DFT results

Task: estimate the r2SCAN result for YMn4Au3 in No. 123.
Answer: total magnetic moment per atom 0.00 μ_B/atom

Q: What does DD-r2SCANH with spin-orbit coupling give for BiSeI in Pnma?
A: The calculated band gap is 1.46 eV.
In experiments on it, the band gap is 1.32 eV (SbSI type).

Task: estimate the r2SCAN+U result for CuMnF4 in No. 1.
Answer: formation enthalpy -2.37 eV atom⁻¹

Task: estimate the r2SCAN result for Ni2Sb3As3 in No. 148.
Answer: density 6.97 g/cm³, formation energy with respect to competing phases 49 meV atom⁻¹, energy of cohesion 3.34 eV atom⁻¹ and N(E_F) 0.55 per eV per atom

Q: What does r2SCAN give for FeB in No. 141?
A: The density is 6.78 g/cm³, the formation energy with respect to competing phases is 8 meV atom⁻¹, the energy of cohesion is 5.69 eV atom⁻¹ and the N(E_F) is 0.42 per eV per atom.
Measurements on FeB (Pnma) find a density of 6.75 g/cm³.

Q: What does r2SCAN+D4 give for LaCuSe2 in No. 14?
A: The density is 6.49 g/cm³ and the formation energy with respect to competing phases is -11 meV atom⁻¹.
As measured, LaCuSe2 (P21/c) has a density of 6.65 g/cm³ (monoclinic, X-ray).

Q: What does PBE give for HfIrPt in No. 194?
A: The volume per atom is 16.9 Å³ per atom.

Task: estimate the r2SCAN+U result for MnBrF2 in No. 123.
Answer: largest atomic magnetic moment 3.60 μ_B, saturation magnetic polarisation J_s 0.60 T, unsigned degree of spin polarisation at E_F 100 % and E(lowest non-FM order) − E(FM) 57 meV per magnetic atom